* near-interface O interstitial in GeO2/Ge(001), 1.2 Å from interface 1 into the Ge, q = 0: bonded to 2 Ge, q = -2: bonded to 2 Ge: HSE06 (remark: one site in one model; one charge is only metastable; its rebonding leaves an atom further out short of a bond; not converged with the cell's size; its depth differs with its charge; this method missed its lab check) (0/-2) charge transition level above the a-GeO2 VBM 4.60 eV, E_C − E_t (0/-2, a-GeO2) 0.59 eV